- AlNi$_3$ [Pm$\bar{3}$m], one Br atom captured by the Al monovacancy: PBEsol on rescaled r2SCAN geometries (remark: not checked against measurements; run without spin, though r2SCAN would give the crystal moments; the small cell strains the interstitial, raising its energy) common logarithm of the vacancy content per matrix atom that puts half of the Br in Br–vacancy complexes at 100 °C -73.5, common logarithm of the vacancy content per matrix atom that puts half of the Br in Br–vacancy complexes at 400 °C -41.3, common logarithm of the vacancy content per matrix atom that puts half of the Br in Br–vacancy complexes at 800 °C -26.4